Simulation summary

## Fm-3m Pt(111) on P-3m1 ZrSe2(0001)
r²SCAN+rVV10 with HSE06 band edges results
remark: this method failed a lab check: a barrier's change between two metals on one substrate
electron barrier: 0.204 eV
hole barrier: 0.642 eV

## Hf3Co2Zn3 [Cmcm]
r2SCAN results
net moment: 0.00 μB/atom

## P21/m HfS3(001) on P4/nmm Ba2OTe(001)
r²SCAN+rVV10 results
work of separation: 0.350 J/m²
shortest distance across: 3.63 Å
interface dipole: 0.432 eV

## orthorhombic ZrPtGe(001) on a monoclinic Y2SiO5(10-1) substrate
r²SCAN+rVV10 results
shortest distance across: 2.19 Å
interface dipole: 0.669 eV

## In2SbP [I-42d]
HSE06 with spin-orbit coupling where it matters, over all directions results
mean electron mass: 0.05 m_e

## F-43m AlAs(110) on Pnma SrZnO2(100)
r²SCAN+rVV10 results
work of separation: 0.972 J/m²
shortest distance across: 1.75 Å
interface dipole: 1.35 eV

## hexagonal Nb2AlC(10-10) on a tetragonal CaCrO4(100) substrate
r²SCAN+rVV10 results
remark: this method failed a lab check: work of separation
work of separation: 1.80 J/m²

## orthorhombic Sc2Se3(001) on a cubic Ge(110) substrate
r²SCAN+rVV10 results
work of separation: 1.11 J/m²
shortest distance across: 2.51 Å
interface dipole: -0.449 eV

## trigonal Sm2O2S(01-11)/cubic SrTiO3(100) heterojunction
r²SCAN+rVV10 with HSE06 band edges results
remark: 4f levels left out
valence offset (film less substrate): 0.745 eV
conduction offset (film less substrate): 1.34 eV

## cubic AlSb(110) on a cubic CdSe(110) substrate
r²SCAN+rVV10 results
work of separation: 1.29 J/m²
shortest distance across: 2.44 Å
interface dipole: 0.000384 eV

## Fm-3m LiH(100) on P21/c La2Si2O7(001)
r²SCAN+rVV10 with HSE06 band edges results
valence offset (film less substrate): 2.37 eV
conduction offset (film less substrate): -0.613 eV

## tetragonal CuAlS2(110)/cubic La2Zr2O7(110) heterojunction
r²SCAN+rVV10 with HSE06 band edges results
valence offset (film less substrate): 1.77 eV
conduction offset (film less substrate): -0.642 eV